DFT results

| compound | space group | system | method | result |
|---|---|---|---|---|
| CoNi2B2 | C2/m | - | r²SCAN | calculated E_gap 0.00 eV |
| BaLu2ThO6 | Pmn21 | - | HSE | calculated minimum vertical gap between the valence and conduction bands 5.90 eV; ρ 8.95 g/cm3; energy above the convex hull of competing phases 46 meV per atom |
| MnBF6 | P21 | - | a learned potential, which relaxed it where DFT didn't | relaxed volume (MLIP only) 11.81 Å^3/atom; formation energy from geometry optimization with a machine learning interatomic potential alone -2.822 eV/atom; ML-predicted energy above hull at the ML-relaxed geometry 45 meV per atom |
| Mg3MnO4 | R-3m | double counting: following, kelvin: 600 | PBEsol+DMFT at 600 K, paramagnetic | PM-phase electronic gap within DMFT 4.8 eV; largest dynamically screened local magnetic moment along a single axis in the paramagnetic phase (DMFT) 4.8 μ_B; highest DMFT-calculated instantaneous local moment along the quantization axis 4.86 μ_B |
| K6Lu5VO12 | R3m | - | r2SCAN+U | largest atomic magnetic moment 1.23 μ_B; net magnetization 0.00 T; energy of the lowest non-ferromagnetic order relative to the ferromagnetic state -18 meV per magnetic atom |
| Rb2HgO2 | I4/mmm | - | GGA-PBE | ρ 5.19 g/cm3; energy above the convex hull of competing phases -249 meV per atom; cohesive energy (E_coh) 2.64 eV/atom |
| cubic perovskite KCaH3 | - | - | r²SCAN | V/N 17.7 Å^3/atom |
| CsPbSb | C2/m | - | r2SCAN+rVV10 | V/N 41.5 Å^3/atom |
| Cs2NiSnF6 | Fm-3m | - | r2SCAN+U | formation enthalpy -2.61 eV/atom |
| HfTaC2 | R-3m | - | r²SCAN | calculated E_gap 0.00 eV |
| Rb2Ag(CN)2 | P-1 | - | r²SCAN | V/N 26.2 Å^3/atom |
| K2SO3 | P-3m1 | - | r²SCAN | magnetic moment 0.00 μB per atom |
| SiCCl3F3 | C2/m | - | r2SCAN+rVV10 | magnetic moment 0.00 μB per atom |
| HgAl(CO3)2 | R-3 | - | r²SCAN | ρ 5.06 g/cm3; cohesive energy (E_coh) 5.26 eV/atom |
| CsInBr3 | P21/c | - | r2SCAN+rVV10 | magnetic moment 0.00 μB per atom |
| LaIrSbO | P4/nmm | - | r²SCAN | formation enthalpy -1.92 eV/atom |
| KAgV2O6 | C2/c | - | r2SCAN+U | formation enthalpy -2.10 eV/atom |
| Ge2AsTe2 | R-3m | - | r2SCAN+rVV10 | formation enthalpy -0.02 eV/atom |
| La2BiH3 | I4/mcm | - | r2SCANh | ρ 7.03 g/cm3; energy above the convex hull of competing phases 53 meV per atom |
| ScSi(SH)S3 | Cm | - | r2SCAN+rVV10 | V/N 20.9 Å^3/atom |
| Sc2CoRh | Fm-3m | - | r²SCAN | ρ 6.48 g/cm3; cohesive energy (E_coh) 5.24 eV/atom; DOS at EF 0.269 per eV per atom |
| Eu2PO3N | C2/m | - | r2SCAN+rVV10 | largest atomic magnetic moment 6.73 μ_B; net magnetization 1.76 T; energy of the lowest non-ferromagnetic order relative to the ferromagnetic state 9 meV per magnetic atom |
| Li2GdAu4 | I4/mmm | - | GGA-PBEsol | V/N 18.0 Å^3/atom |
| LiMn6Ge4Bi2 | Amm2 | - | r²SCAN | V/N 18.0 Å^3/atom |